DFT results

[r2SCAN] monoclinic Ba₆Bi₂SbBr₃ (C2/m, no. 12) (remark: doubtful): hole effective mass mh* harmonically averaged over directions = 0.633 m₀
[PBEsol+SOC] Ti2V3S4Se6 (P3m1): net magnetization = 0.18 μB/atom
[HSE06] tetragonal SrRu₂GeAs (I4mm, no. 107), +2% biaxial strain parallel to (001): DOS within ~0.2 eV of EF = 0.359 states/eV per atom, strain-induced change in total energy = 11.95 meV atom⁻¹, average in-plane normal stress (+ tensile, − compressive) = 5.059 GPa
[r2SCAN] Ba3MoO6 (C2/m), +1% biaxial strain in the (010) plane: lowest Γ-point phonon frequency excluding acoustic modes (imaginary reported as negative) = 74.33 cm⁻¹, mean high-frequency relative permittivity = 4.452, n∞ (orientational average) = 2.110
[AM05] orthorhombic ordered Mg₀.₅Hg₀.₅S (Pmc2₁, no. 26): hole effective mass mh* harmonically averaged over directions = 0.491 m₀
[r2SCAN+SOC] tetragonal MgAuZn₂Se₄ (I4̄2m, no. 121), +2.4% biaxial strain parallel to (001): DOS within ~0.2 eV of EF = 0.687 states/eV per atom, strain-induced change in total energy = 4.041 meV atom⁻¹, average in-plane normal stress (+ tensile, − compressive) = 1.066 GPa
[HSE06] tetragonal SrMgO₂ (P4/nmm, no. 129), in the unit cell of BaMgO₂: calculated bandgap = 4.12 eV
[PET-OMAD-S (machine-learned potential)] In2AlP2As (I-4m2), at 1 GPa: atomic volume = 24.1 Å^3/atom